DFT results

| crystal | space group | system | functional | result |
|---|---|---|---|---|
| BaSrTi2O6 | Amm2, no. 38 | -1.5% [001] uniaxial strain | PBE | maximum first-shell bond length around strontium 2.976 Å; ⟨ε⊥⟩ 0.339 % |
| Ba2SrTi3O9 | Pmm2, no. 25 | - | PBE | maximum first-shell bond length around strontium 3.471 Å |
| SrCa3Si8 | C222, no. 21 | -3.6% [010] uniaxial strain | r2SCAN | maximum first-shell bond length around strontium 3.303 Å; ⟨ε⊥⟩ 1.197 % |
| Sr2TiPbO6 | Amm2, no. 38 | under 6 GPa pressure | PBE | maximum first-shell bond length around strontium 2.923 Å; relative volume variation -5.666 % |